Calculated properties

Calculations on triclinic La18Ir3Co2Ni (space group P-1, triclinic) with SG4 (remark: doubtful: it includes the strain energy of another functional's geometry) yield an enthalpy of mixing ΔH_mix from the R-3 end members La6IrCo and La6IrNi of -0.165 meV/atom.